First-principles data

Within B2GP-PLYP-D3(BJ)//ωB97X-D3(BJ), the gas-phase bond fission of RhHF₂ yielding RhHF + F (remark: not checked against measurements) is found to have a BDE at 0 K of 3.86 eV. the gas-phase dissociation WF3Cl3 → WF3Cl2 + Cl was studied in B2GP-PLYP-D3(BJ)//ωB97X-D3(BJ) (remark: not checked against measurements), where its BDE at 0 K equals 2.76 eV. Within PBE0-D3(BJ)//ωB97X-D3(BJ), the gas-phase dissociation CF3CH2 → CF3CH + H (parent molecule: 2,2,2-trifluoroethyl radical) (remark: not checked against measurements) is found to have a BDE at 0 K of 4.69 eV. the gas-phase dissociation Hf(CF3)(OMe)3 → Hf(OMe)3 + CF3 was studied in B2GP-PLYP-D3(BJ)//ωB97X-D3(BJ) (remark: not checked against measurements), where its BDE at 0 K equals 3.52 eV. the gas-phase dissociation TaF4(OtBu) → TaF3(OtBu) + F was studied in r2SCAN-D4//ωB97X-D3(BJ) (remark: not checked against measurements), where its BDE at 0 K equals 6.16 eV. the gas-phase dissociation i-C4H10 → iPr + CH3 (parent molecule: isobutane) was studied in B2GP-PLYP-D3(BJ)//ωB97X-D3(BJ) (remark: not checked against measurements), where its BDE at 0 K equals 3.58 eV. Within PBE0-D3(BJ)//ωB97X-D3(BJ), the gas-phase dissociation CH2=CHCN → C2H3 + CN (parent molecule: acrylonitrile) (remark: not checked against measurements) is found to have a BDE at 0 K of 5.80 eV. Within ωB97M-V//ωB97X-D3(BJ), the gas-phase dissociation Sn(vinyl)2 → Sn(vinyl) + C2H3 (remark: not checked against measurements) is found to have a BDE at 0 K of 2.80 eV. Pt(OH)₂ → Pt(OH) + OH (gas phase) was studied in PBE0-D3(BJ)//ωB97X-D3(BJ) (remark: not checked against measurements; a ground state's spin is unsure), where its BDE at 0 K equals 3.51 eV. the Zn + F dissociation channel of the isolated ZnF molecule was studied in CCSD(T)//ωB97X-D3(BJ) (remark: not checked against measurements), where its BDE at 0 K equals 2.95 eV. C₂H₃F → CHF + CH₂ (gas phase) (parent molecule: fluoroethylene) was studied in CCSD(T)//ωB97X-D3(BJ) (remark: not checked against measurements), where its BDE at 0 K equals 6.89 eV. MgF(NH₂) → MgF + NH₂ (gas phase) was studied in ωB97M-V//ωB97X-D3(BJ) (remark: not checked against measurements), where its BDE at 0 K equals 3.60 eV. the gas-phase bond fission of WO₂Br yielding WOBr + O was studied in r2SCAN-D4//ωB97X-D3(BJ) (remark: not checked against measurements), where its BDE at 0 K equals 7.32 eV. Within PBE0-D3(BJ)//ωB97X-D3(BJ), the gas-phase dissociation MeOH → OCH3 + H (parent molecule: methanol) (remark: not checked against measurements) is found to have a BDE at 0 K of 4.19 eV. H₂NCH₂CH₂NH₂ → NH₂CH₂CH₂ + NH₂ (gas phase) (parent molecule: ethylenediamine) was studied in PBE0-D3(BJ)//ωB97X-D3(BJ) (remark: not checked against measurements), where its BDE at 0 K equals 3.55 eV. Within PBE0-D3(BJ)//ωB97X-D3(BJ), the gas-phase dissociation HfH(NMe2)3 → Hf(NMe2)3 + H (remark: not checked against measurements) is found to have a BDE at 0 K of 3.41 eV. the gas-phase dissociation MoCl2(NMe2) → MoCl(NMe2) + Cl was studied in PBE0-D3(BJ)//ωB97X-D3(BJ) (remark: not checked against measurements), where its BDE at 0 K equals 4.30 eV. Within r2SCAN-D4//ωB97X-D3(BJ), the gas-phase dissociation CuCp(NMe3) → Cu(NMe3) + Cp (remark: not checked against measurements) is found to have a BDE at 0 K of 3.18 eV. Within PBE0-D3(BJ)//ωB97X-D3(BJ), the gas-phase dissociation Ti(CH2SiMe3)Cl3 → TiCl3 + CH2SiMe3 (remark: not checked against measurements) is found to have a BDE at 0 K of 2.35 eV. the gas-phase bond fission of MoCl₅(AsH₃) yielding MoCl₄(AsH₃) + Cl was studied in PBE0-D3(BJ)//ωB97X-D3(BJ) (remark: not checked against measurements), where its BDE at 0 K equals 1.81 eV. the Br + Cl dissociation channel of the isolated BrCl molecule was studied in CCSD(T)//ωB97X-D3(BJ) (remark: not checked against measurements), where its BDE at 0 K equals 2.12 eV. the gas-phase bond fission of FeCl(CO)₂ yielding Fe(CO)₂ + Cl was studied in CCSD(T)//ωB97X-D3(BJ) (remark: not checked against measurements; a ground state's spin is unsure; spin-contaminated), where its BDE at 0 K equals 3.99 eV. AlH₂(SiH₃) → AlH₂ + SiH₃ (gas phase) was studied in CCSD(T)//ωB97X-D3(BJ) (remark: not checked against measurements), where its BDE at 0 K equals 2.98 eV. SiH₃(NC₄H₈) → SiH₃ + NC₄H₈ (gas phase) (ligand: pyrrolidino) was studied in PBE0-D3(BJ)//ωB97X-D3(BJ) (remark: not checked against measurements), where its BDE at 0 K equals 3.55 eV. Within CCSD(T)//ωB97X-D3(BJ), the gas-phase bond fission of SiH(SH) yielding Si(SH) + H (remark: not checked against measurements) is found to have a BDE at 0 K of 3.18 eV. Within CCSD(T)//ωB97X-D3(BJ), the gas-phase dissociation TiBr → Ti + Br (remark: not checked against measurements; includes a large, rough spin-orbit shift; a ground state's spin is unsure) is found to have a BDE at 0 K of 3.57 eV. the gas-phase bond fission of TiCl₂Br yielding TiCl₂ + Br was studied in r2SCAN-D4//ωB97X-D3(BJ) (remark: not checked against measurements), where its BDE at 0 K equals 4.05 eV. Within r2SCAN-D4//ωB97X-D3(BJ), the gas-phase dissociation EtSH → CH2CH2SH + H (parent molecule: ethanethiol) (remark: not checked against measurements) is found to have a BDE at 0 K of 4.03 eV. Within ωB97M-V//ωB97X-D3(BJ), W(CO)₄ → W(CO)₃ + CO (gas phase) (remark: not checked against measurements) is found to have a BDE at 0 K of 1.81 eV. Within B2GP-PLYP-D3(BJ)//ωB97X-D3(BJ), the gas-phase dissociation BF(OH2) → BF + H2O (remark: not checked against measurements; the neutral has a lower form) is found to have a BDE at 0 K of 0.04 eV. the gas-phase dissociation SeCl(NEtMe) → Se(NEtMe) + Cl was studied in CCSD(T)//ωB97X-D3(BJ) (remark: not checked against measurements), where its BDE at 0 K equals 2.55 eV. the gas-phase dissociation IrOBr4 → IrOBr3 + Br was studied in CCSD(T)//ωB97X-D3(BJ) (remark: not checked against measurements; some of this molecule's thresholds have a large triples correction), where its BDE at 0 K equals 0.81 eV.